Simulation summary

| Formula | Case | Functional | Remark | Result |
|---|---|---|---|---|
| gas-phase reaction Hf(iBu)Cl3 → HfHCl3 + Me2C=CH2 | - | CCSD(T)//PBE0-D3(BJ) | not checked against measurements; the saddle lies below the separated products | ΔH‡ (298 K), one step 106.9 kJ mol⁻¹ |
| gas-phase oxygen transfer Ir(acac) + N2O → IrO(acac) + N2 | acac: acetylacetonate | r2SCAN-D4//ωB97X-D3(BJ) | the same calculation in ωB97M-V missed its lab check on activation energies; strong spin-orbit coupling is left out | activation enthalpy ΔH‡ at 298 K for the triplet pathway from isolated reactants -23.4 kJ mol⁻¹ |
| gas-phase reaction Si(CH3)2(N(CH3)2)2 + SiF(OSiH3)3 → SiF(CH3)2(N(CH3)2) + Si(OSiH3)3(N(CH3)2) | second reactant: a molecular model of a fluoride; surface modeled: silica | PW6B95-D3(BJ)//ωB97X-D3(BJ) | not checked against measurements | enthalpy of activation at 298 K (singlet pathway, from separated reactants) 58.0 kJ mol⁻¹ |
| gas-phase reaction W((CH3)3CN)2(N(CH3)2)2 → W((CH3)3CN)2(CH3NCH2) + HN(CH3)2 | - | r2SCAN+rVV10//PBE0-D3(BJ) | the same calculation in ωB97M-V missed its lab check on main-group barriers; the saddle lies below the separated products | enthalpy of activation at 298 K for a single step 172.8 kJ mol⁻¹ |
| the gas-phase reaction Ge(NEt2)4 + H2S → Ge(NEt2)3(SH) + HNEt2 | - | PBE0-D3(BJ) | not checked against measurements; a lower saddle may have been missed; the barrier from the reactants' complex may be much higher | ΔH‡ (298 K), one step, relative to separated reactants 88.3 kJ mol⁻¹; Eyring activation entropy of one step at 298 K and 1 bar, with separated reactants as reference -182 J/(mol K) |
| gas-phase reaction Si(CH3)3(NHSi(CH3)3) + SiF(OSiH3)3 → SiF(CH3)3 + Si(CH3)3(NHSi(OSiH3)3) | second reactant: a molecular model of a fluoride; surface modeled: silica | PBE0-D3(BJ)//ωB97X-D3(BJ) | not checked against measurements; part of the path wasn't followed, so the barrier may be higher | enthalpy of activation at 298 K (singlet pathway, from separated reactants) 89.6 kJ mol⁻¹ |
| gas-phase reaction Hf(CH3)2Cp2 + Si(OH)2(OSiH3)2 → Hf(OSi(OH)(OSiH3)2)(CH3)2Cp + CpH | second reactant: a molecular model of a geminal silanol; surface modeled: silica | ωB97M-V//ωB97X-D3(BJ) | not checked against measurements; part of the path wasn't followed, so the barrier may be higher | enthalpy of activation at 298 K (singlet pathway, from separated reactants) 54.3 kJ mol⁻¹ |
| the gas-phase oxygen transfer MoOCl3 + CO → MoCl3 + CO2 | - | PBE0-D3(BJ)//ωB97X-D3(BJ) | the same calculation in ωB97M-V missed its lab check on activation energies | activation enthalpy at 298 K relative to the separated reactants on the doublet surface 105.2 kJ mol⁻¹ |